First-principles data

When an In atom (bonded to 5 O; 3.30 Å from the defect) at an O vacancy (charge 0; the missing O was bonded to 2 Ga and 3 Zn; nearest metals Zn at 1.7 Å, Ga at 1.7 Å, Ga at 2.3 Å, Zn at 2.4 Å and Zn at 2.5 Å) in amorphous InGaZnO4 of low density (5.53 g/cm³) is calculated with r2SCAN meta-GGA (remark: such values missed their lab check, which had only other elements; a learned potential made the glass), the ¹¹⁵In NMR quadrupolar coupling parameter C_Q is 164 MHz and the quadrupolar asymmetry parameter ηQ is 0.41.